DFT results

compound  symmetry  method  states at the Fermi level [per eV per atom]
η-Hf3N2  R-3m, #166  DFT-r2SCAN  0.25
Sr2NiZn3Ga4  P-4m2  DFT-r2SCAN  0.48
Fe2RhPd5  Pbam, #55  DFT-r2SCAN  0.57
CdPo  F-43m  r2SCAN+rVV10  0.002
VPdAu  C2/c  DFT-r2SCAN  0.53
TiMnGaC  P-3m1  DFT-r2SCAN  0.26
Ag3Pd3GaO8  C2/m, #12  DFT-r2SCAN  0.040
Sr2Cu3InGa4  P-4m2, #115  DFT-r2SCAN  0.40